Crystal	Space group	System	Theory	Remark	Result
Ir	Fm-3m	free-standing 1.23 nm diameter [100] nanowire, 32 atoms per repeat	RPBE on rescaled r2SCAN geometries	this method missed its lab check on elements' work functions	work function Φ 4.85 eV
C adatom overlayer on Mo(111)	-	lateral cell area: 1.2 nm²	rev-vdW-DF2	lies above a mixture of thinner and denser layers in rev-vdW-DF2	work function at an adsorbate density of 3.3 nm⁻² 4.41 eV; q_Bader per adsorbate (average, 3.3 nm⁻²) -1.22 e